Computed values

Q: What does PET-OMat-S (machine-learned potential) give for the (10-10) surface of MnNiSe2 (space group P-3m1) (12.6 Å film)?
A: The surface formation energy is 0.45 J/m².

Q: What does r2SCAN+SOC give for a (001) slab of rock-salt ScAs (10.8 Å film) (remark: doubtful: it includes the strain energy of another functional's geometry)?
A: The surface formation energy is 0.74 J/m².

Task: estimate the PBEsol result for a (100) slab of tetragonal SrAuCuGe2 (space group I-4m2) (8.7 Å film).
Answer: surface formation energy 0.97 J/m²

Task: estimate the PBEsol result for a (110) slab of tetragonal Mn2CoAl (space group P4mm) (8.0 Å film) (remark: doubtful).
Answer: surface formation energy 2.54 J/m²

Task: estimate the MACE-MPA-0 (machine-learned potential) result for a (0001) slab of hexagonal Pd3In (space group P63/mmc) (20.4 Å film).
Answer: surface formation energy 1.17 J/m²

Task: estimate the r2SCAN+SOC result for the (010) surface of BaAu2GeTe4 (space group I222) (11.9 Å film) (remark: doubtful: it includes the strain energy of another functional's geometry).
Answer: surface formation energy 0.16 J/m²

Q: What does r2SCAN+rVV10 give for a (100) slab of tetragonal TaNO (space group I41md) (7.8 Å film)?
A: The surface formation energy is 1.24 J/m².

Q: What does MEAM (force field) give for the (110) surface of Co2Ni (space group I4/mmm) (3.4 Å film)?
A: The surface formation energy is 1.91 J/m².

Task: estimate the vdW-DF3-opt2 result for a (101) slab of tetragonal Hf2Ti4In2C (space group I4/mmm) (14.7 Å film) (remark: doubtful: it includes the strain energy of another functional's geometry).
Answer: surface formation energy 1.82 J/m²

Task: estimate the r2SCAN result for a (001) slab of Gd2S3-type Y2O3 (6.4 Å film).
Answer: surface formation energy 1.55 J/m²
In the lab, Y2O3 (cubic, Ia-3) shows a mean surface energy of 1.66 J/m² (surface enthalpy).

Task: estimate the PET-OMAD-S (machine-learned potential) result for a (100) slab of tetragonal Y2Pd2Au (space group P4/mbm) (11.1 Å film).
Answer: surface formation energy 1.25 J/m²

Task: estimate the r2SCAN result for the (001) surface of Rh4Ni (space group Immm) (6.6 Å film) (remark: doubtful).
Answer: surface formation energy 2.33 J/m²

Task: estimate the r2SCAN+rVV10 result for a (110) slab of half-Heusler ZrNiBi (11.0 Å film).
Answer: surface formation energy 1.10 J/m²

Q: What does rev-vdW-DF2 give for a (001) slab of orthorhombic MgY6Ru5 (space group Immm) (21.6 Å film) (remark: doubtful: it includes the strain energy of another functional's geometry)?
A: The surface formation energy is 1.73 J/m².

Task: estimate the r2SCAN+rVV10 result for a (010) slab of orthorhombic Sc2PdCuAl4 (space group Amm2) (10.3 Å film).
Answer: surface formation energy 1.89 J/m²

Q: What does mBEEF give for a (010) slab of monoclinic Au4AgSn (space group C2/m) (13.2 Å film) (remark: doubtful: it includes the strain energy of another functional's geometry)?
A: The surface formation energy is 0.81 J/m².